crystal; space group; theory; total magnetic moment per atom [μB/atom]
SrMg28CdZn2O32; I4/mmm; r2SCANh; 0.00
monoclinic YKRb2F6; -; HSE06; 0.00
SnHgSe; C2/m, No. 12; r2SCAN; 0.00
V4NaO8; I4/m, No. 87; r2SCAN; 0.38
Ru3PbO8; Immm, No. 71; r2SCAN; 0.17
SnAg2Rb2Se4; C222, No. 21; r2SCAN+rVV10; 0.00
Ag2HgSiSeS3; Cm; r2SCAN+rVV10; 0.00
OsY2; Pnma, No. 62; r2SCAN; 0.00
AgSc2Se; P6_3/mmc, No. 194; r2SCAN; 0.00
Cu4Pd8Y; I4/mmm, No. 139; r2SCAN; 0.00
Hf4Co2In3Ga2; C2/m; r2SCAN; 0.00
TiCaLi2O4; I-42m, No. 121; HSE06; 0.00